1. wurtzite AlN with Zn on 16.7% of the cation sites and Zr on 16.7% of the cation sites, stress-free, one quasi-random Al32Zn8Zr8N48 cell, single domain: r2SCAN+rVV10 electronic (clamped-ion) part of the piezoelectric coefficient e33 -0.62 C/m2, internal-strain part of the piezoelectric stress constant e33 2.71 C/m2, elastic constant C33 without internal-strain relaxation 408 GPa
2. polar orthorhombic (Pca21) HfO2 with Ni on 9.38% of the cation sites and compensating vacancies on 4.69% of the O sites, stress-free, one quasi-random Hf29Ni3O61 cell, single domain, axis 1 the long one and 3 along the polarization as counted from fluorite: r2SCAN+rVV10 electronic (clamped-ion) part of the piezoelectric coefficient e33 0.51 C/m2, internal-strain part of the piezoelectric stress constant e33 -1.51 C/m2, elastic constant C33 without internal-strain relaxation 436 GPa
3. (Zn, Ta)-codoped w-GaN with Zn on 16.7% and Ta on 8.33% of cation sites, cell and ions relaxed to zero stress, one Ga₃₆Zn₈Ta₄N₄₈ SQS cell, single ferroelectric domain: r2SCAN+rVV10 electronic (clamped-ion) part of the piezoelectric coefficient e33 -0.93 C/m2, internal-strain part of the piezoelectric stress constant e33 1.84 C/m2, elastic constant C33 without internal-strain relaxation 440 GPa
4. polar orthorhombic (Pca21) ZrO2 with Sr on 3.12% of the cation sites and compensating vacancies on 1.56% of the O sites, (001) film at +3% biaxial strain, one quasi-random Zr31SrO63 cell, single domain, axis 1 the long one and 3 along the polarization as counted from fluorite: r2SCAN+rVV10 electronic (clamped-ion) part of the piezoelectric coefficient e33 0.53 C/m2, internal-strain part of the piezoelectric stress constant e33 -3.05 C/m2, elastic constant C33 without internal-strain relaxation 385 GPa
5. Hf₀.₅Zr₀.₅O₂ (polar orthorhombic Pca2₁) doped with Gd on 6.25% of the cation sublattice and charge-balanced by vacancies on 1.56% of O sites, (111) thin film under +3% epitaxial strain, equal biaxial, one Hf₁₅Zr₁₅Gd₂O₆₃ SQS supercell, single-domain, Cartesian 1 along the longest lattice vector of the polar cell, 3 along +P with fluorite as the zero of polarization: r2SCAN+rVV10 electronic (clamped-ion) part of the piezoelectric coefficient e33 0.53 C/m2, internal-strain part of the piezoelectric stress constant e33 -2.65 C/m2, elastic constant C33 without internal-strain relaxation 409 GPa
6. HfO₂ (polar orthorhombic Pca2₁) doped with Sr on 3.12% of the cation sublattice and charge-balanced by vacancies on 1.56% of O sites, (001) thin film under -3% epitaxial strain, equal biaxial, one Hf₃₁SrO₆₃ SQS supercell, single-domain, Cartesian 1 along the longest lattice vector of the polar cell, 3 along +P with fluorite as the zero of polarization: r2SCAN+rVV10 (remark: functionals disagree widely) electronic (clamped-ion) part of the piezoelectric coefficient e33 0.63 C/m2, internal-strain part of the piezoelectric stress constant e33 -1.25 C/m2
7. wurtzite GaN with Sc on 50% of the cation sites, (0001) film at -1% biaxial strain, one quasi-random Ga24Sc24N48 cell, single domain: r2SCAN+rVV10 electronic (clamped-ion) part of the piezoelectric coefficient e33 -0.85 C/m2, internal-strain part of the piezoelectric stress constant e33 3.11 C/m2, elastic constant C33 without internal-strain relaxation 324 GPa
8. HfO₂:(V,N) in the polar Pca2₁ phase, 6.25% cation-site V and 3.12% anion-site N, unstressed, one Hf₃₀V₂O₆₂N₂ special quasi-random structure, single-domain, long axis labelled 1, positive 3 along the polarization relative to the fluorite parent phase: r2SCAN+rVV10 electronic (clamped-ion) part of the piezoelectric coefficient e33 0.65 C/m2, internal-strain part of the piezoelectric stress constant e33 -2.36 C/m2, elastic constant C33 without internal-strain relaxation 454 GPa